Computed values

Mg₅PdIn in P4/mmm
functional: PET-MAD-S 1.6 (machine-learned potential)
bulk modulus K: 50 GPa

MgCd5HfO8 in Immm
functional: r2SCAN+D3(BJ)
electron effective mass m*: 0.23 mₑ